## alpha-Al2O3 (space group R-3c), C on Al's site next to a vacancy of Al, charge +1, spin 3/2, about C1 symmetry, nucleus: O with 4 Al at 1.86 to 2.04 Å, 6.26 Å from the atom with the most spin
r2SCAN on HSE06 geometries results
remark: a state with opposed spins is lower; the ground state is unsure
electric quadrupole interaction constant eQV_zz/h of O-17: 3.12 MHz
Voronoi spin population of the atom: 0.140 electrons

## freestanding 1T-PtS<sub>2</sub> monolayer with one Ti adatom
r2SCAN+rVV10 results
remark: depends on the cell's size; the carrier is lower when delocalised; the same atoms are lower as another defect; such values missed their lab check
(-/0) thermodynamic transition level above the valence band edge: 2.64 eV
(-/0) thermodynamic transition level below the conduction band edge: -0.57 eV
vacuum-referenced (0/-1) charge transition level: -4.04 eV

## YF<sub>3</sub>(010) facet, reaction Y* + 3 F* + 2 SiCl4(g) → Y vacancy + YFCl2(g) + 2 SiFCl3(g) at a top Y atom (originally bonded to 8 F), 1.66 nm^2 surface supercell
ωB97M-V//r2SCAN+rVV10 results
remark: r2SCAN+rVV10 missed its lab check on which materials etch
overall reaction energy per atom removed: 5.65 eV

## bare copper(111), inhibitor layer of butanethiol (bound by BuSH → C4H9S* + ½ H2), A = 1.48 nm², θ = 0.7 molecules nm⁻²
r2SCAN+rVV10 results
work function φ: 4.30 eV

## amorphous Si<sub>3</sub>N<sub>4</sub> with 4.3×10¹⁴ cm⁻² NH<sub>2</sub> and 4.3×10¹⁴ cm⁻² NH, reaction [C5H7O2]* + WF6 → F* + [C5H7O2]WF5 at a full inhibitor layer of acetylacetone (enol) (bound by Hacac + NH2* → C5H7O2* + NH3; 3.4 per nm²), less one molecule per cell,, simulation cell cross-section 1.16 nm²
optB88-vdW//r2SCAN+rVV10 results
remark: not checked against measurements; from a constrained structure, not a true saddle; its edge-sharing tetrahedra may be unusually reactive; one patch of a glass that a learned potential made; the slab has a lower form
ΔE‡ relative to the separated reactants: 1.97 eV
E<sub>a</sub> from the adsorbed state: 2.57 eV

## bare tungsten(110), reaction Mo(NtBu)2(NMe2)2 → Mo(NtBu)(NMe2)2* + NtBu* (Mo(NtBu)2(NMe2)2 = bis(tert-butylimido)bis(dimethylamido)molybdenum) at a full inhibitor layer of acetic acid (bound by AcOH → C2H3O2* + ½ H2; 7.4 per nm²), less one molecule per cell,, simulation cell cross-section 1.48 nm²
rev-vdW-DF2//r2SCAN+rVV10 results
remark: not checked against measurements; a surface atom is drawn up, over an unknown barrier; from a constrained structure, not a true saddle; the inhibitors move aside, over an unknown barrier
ΔE‡ relative to the separated reactants: 8.17 eV
E<sub>a</sub> from the adsorbed state: 8.68 eV
shift of the transition-state energy by the inhibitor, inhibited less uninhibited surface, each at its best site: 12.63 eV

## monoclinic ZrO<sub>2</sub> (space group No. 14), Os<sub>Zr</sub>, total magnetization (μB): 0 for q = -2, 1 for q = -3, metastable minimum for q = -2
r2SCAN meta-GGA results
remark: a lower electronic state was found; one charge is never the lowest (negative U); the host also self-traps holes; such values missed their lab check
emission FWHM at 0 K for hole capture in charge state -3: 0.47 eV

## glassy InGaZnO<sub>4</sub>, In atom (neighbours O at 2.07, 2.07, 2.08, 2.17 and 2.38 Å; nearest metal In at 3.20 Å; 3.88 Å from the defect) at interstitial H (charge 0; as H on metal; nearest metals Zn at 1.7 Å, Zn at 2.0 Å, Ga at 2.7 Å, Zn at 2.9 Å and In at 3.2 Å)
HSE06 on r2SCAN geometries results
remark: a learned potential made the glass; this form is never the stable one in HSE06
integrated s spin density within the atom's PAW sphere: -0.001 electrons
p-projected spin density integrated over the atomic PAW sphere: -0.001 electrons
n<sub>d</sub>↑ − n<sub>d</sub>↓ in the atom's PAW sphere: 0.000 electrons

## amorphous In<sub>2</sub>O<sub>3</sub> with one added Ru atom, charge state +4, averaged over cells
HSE06 on r2SCAN geometries results
remark: not checked against measurements; a learned potential made the glass; charge or spin leaves the guest in some cells; an electronic state is unsure; a saddle is unconfirmed; a lower path may be missing
barrier to diffuse 10 Å from its lowest-energy site: 5.29 eV

## ZnO (zinc oxide), Pd<sub>Zn</sub>, μ<sub>tot</sub>(q = 0) = 2 μB, μ<sub>tot</sub>(q = -1) = 1 μB
HISS results
remark: this method missed its lab check
(-/0) thermodynamic transition level above the valence band edge: 2.96 eV
(-/0) thermodynamic transition level below the conduction band edge: 0.50 eV

## β′-MgAg
DFT (PBEsol) results
cell parameter a: 3.2831 Å
experiment: a = 3.31 Å (β', powder, 295 K, slightly Ag-rich, 17.34 wt% Mg, X-ray diffraction)

## electron-induced heterolytic dissociation CoH(CO)<sub>2</sub> → CoH(CO)⁻ + CO⁺ in the gas phase
PBE0-D3(BJ)//ωB97X-D3(BJ) results
remark: not checked against measurements; the double hybrid and the other functionals disagree
reaction threshold energy from thermochemistry at 0 K: 13.91 eV